Simulation summary

Zr$_2$FeNiSb$_2$ in I$\bar{4}$2d by r2SCAN => shear modulus 81.2 GPa, elastic modulus 204 GPa, ν 0.26, theoretical density 7.95 g/cm3, bulk modulus of elasticity 141 GPa, universal anisotropy index A^U 0.19
C8H4O4Zn in P21/c by r2SCAN+rVV10 => shear modulus 9.3 GPa, elastic modulus 23.7 GPa, ν 0.28, theoretical density 2.17 g/cm3, bulk modulus of elasticity 16.6 GPa, universal anisotropy index A^U 2.6
Ni$_2$IrPdSi$_2$ in P4mm by r2SCAN => shear modulus 78.0 GPa, elastic modulus 211 GPa, ν 0.35, theoretical density 10.6 g/cm3, bulk modulus of elasticity 234 GPa, universal anisotropy index A^U 1.2
MgZrBi in P4/nmm by r2SCAN => shear modulus 37.4 GPa, elastic modulus 94.6 GPa, ν 0.26, theoretical density 7.35 g/cm3, bulk modulus of elasticity 66.4 GPa, universal anisotropy index A^U 0.34
La$_2$Pt$_5$Si in Imm2 by r2SCAN => shear modulus 21.0 GPa, elastic modulus 59.5 GPa, ν 0.42, theoretical density 12.5 g/cm3, bulk modulus of elasticity 123 GPa, universal anisotropy index A^U 10
MoZnAl$_2$ in I4/mmm by r2SCAN => shear modulus 114 GPa, elastic modulus 274 GPa, ν 0.20, theoretical density 6.11 g/cm3, bulk modulus of elasticity 154 GPa, universal anisotropy index A^U 0.67
MoMn2P12 in C2/c by r2SCAN => shear modulus 131 GPa, elastic modulus 305 GPa, ν 0.16, theoretical density 4.42 g/cm3, bulk modulus of elasticity 149 GPa, universal anisotropy index A^U 0.13
Cu$_2$ZnSnTe$_2$Se$_2$ in C2 by r2SCAN+rVV10 => shear modulus 25.1 GPa, elastic modulus 66.1 GPa, ν 0.32, theoretical density 5.92 g/cm3, bulk modulus of elasticity 60.4 GPa, universal anisotropy index A^U 0.87
C$_6$H$_5$N$_2$NaO$_6$ in C2 by r2SCAN+rVV10 => shear modulus 10.7 GPa, elastic modulus 28.1 GPa, ν 0.31, theoretical density 1.92 g/cm3, bulk modulus of elasticity 22.0 GPa, universal anisotropy index A^U 3.3
LaRhIrAs2 in P4/nmm by r2SCAN => shear modulus 58.9 GPa, elastic modulus 157 GPa, ν 0.33, theoretical density 10.3 g/cm3, bulk modulus of elasticity 151 GPa, universal anisotropy index A^U 0.10
CaNiCuZn in R3m by r2SCAN => shear modulus 29.4 GPa, elastic modulus 76.8 GPa, ν 0.30, theoretical density 5.19 g/cm3, bulk modulus of elasticity 61.3 GPa, universal anisotropy index A^U 2.1
ScZrFe$_2$Si$_2$C in Cm by r2SCAN => shear modulus 95.0 GPa, elastic modulus 229 GPa, ν 0.21, theoretical density 5.50 g/cm3, bulk modulus of elasticity 125 GPa, universal anisotropy index A^U 0.55
NbPd$_9$Zn$_2$ in P4/mmm by r2SCAN => shear modulus 59.4 GPa, elastic modulus 160 GPa, ν 0.35, theoretical density 11 g/cm3, bulk modulus of elasticity 179 GPa, universal anisotropy index A^U 1.3
PtAsO$_4$ in I4$_1$md by r2SCAN => shear modulus 68.4 GPa, elastic modulus 184 GPa, ν 0.35, theoretical density 8.55 g/cm3, bulk modulus of elasticity 194 GPa, universal anisotropy index A^U 2.3
Yb$_2$Cu$_2$In in P4/mbm by r2SCAN => shear modulus 25.5 GPa, elastic modulus 67.2 GPa, ν 0.32, theoretical density 9.32 g/cm3, bulk modulus of elasticity 60.7 GPa, universal anisotropy index A^U 1.8
MgZr$_2$Rh$_4$Zn in R$\bar{3}$m by r2SCAN => shear modulus 70.1 GPa, elastic modulus 186 GPa, ν 0.32, theoretical density 9.03 g/cm3, bulk modulus of elasticity 175 GPa, universal anisotropy index A^U 0.12